Simulation summary

PBEsol predicts that orthorhombic Cd3SeTe2 [Imm2] (at 8 GPa) has an a-axis length of 4.312 Å, a unit-cell parameter b of 12.91 Å, a unit-cell parameter c of 6.020 Å, a ρ_calc of 6.653 g cm⁻³, a nearest-neighbor distance averaged over all atoms of 2.577 Å and a minimum first-shell coordination distance d_min of Se of 2.523 Å.